Simulation summary

DFT (r2SCAN) predicts that aluminum-site mercury in NiAl2O4 (nickel aluminate) (space group No. 141) (1/8 substitution) (remark: doubtful: the run may have ended in a false, metastable or unconverged electronic or spin state) has a substitution energy of 7.8 eV.
DFT (PBEsol) gives Be substituting for Pd in MoSi2-type Ti2Pd (space group I4/mmm) (1 in 9) a substitution energy of 1.6 eV.
DFT (PBEsol) predicts that tellurium-site polonium in a sheet of Ti2TeSe6 (1/5 substitution) has a substitution energy of 0.0 eV.
hybrid DFT (HSE06) predicts that titanium-site niobium (14-fold site) in ordered TiPtCuIn0.5Al0.5 (space group No. 115) (1/8 substitution) has a substitution energy of 0.8 eV.
SevenNet-l3i5 (machine-learned potential) gives aluminum-site nickel (site 2 of 2) in MgZr12Al3 (space group No. 123) (1/6 substitution) a substitution energy of 1.5 eV.
DFT (PBEsol) gives manganese-site magnesium in MnFe2Cd (space group No. 123) (1/8 substitution) a substitution energy of -0.5 eV.
r2SCAN+SOC predicts that silver-site gold in SrAgZn2In (space group No. 5) (1/5 substitution) (remark: doubtful: it includes the strain energy of another functional's geometry) has a substitution energy of -0.9 eV.
r2SCAN+D3(BJ) gives cadmium-site arsenic in wurtz-stannite Ag2CdSiS4 (1/4 substitution) (remark: doubtful: it includes the strain energy of another functional's geometry) a substitution energy of 2.8 eV.
hybrid DFT (HSE06) predicts that calcium-site hafnium (next to 12 Al, 3 Ba and 1 Ca) in ordered Ba0.25Ca0.75Al2 (space group No. 156) (1/9 substitution) (remark: doubtful: it includes the strain energy of another functional's geometry) has a substitution energy of 0.8 eV.
DFT (r2SCAN) predicts that silicon-site palladium in B20 ruthenium monosilicide (1/16 substitution) has a substitution energy of 3.0 eV.
DFT (PBEsol) predicts that selenium-site chlorine (site 4 of 6) in BiSb3Se6 (space group No. 11) (1/24 substitution) (remark: doubtful) has a substitution energy of -0.4 eV.
vdW-DF-C09 predicts that Rh substituting for Co in LaCoAl (space group Pbcm) (1 in 8) (remark: doubtful: it includes the strain energy of another functional's geometry) has a substitution energy of -1.2 eV.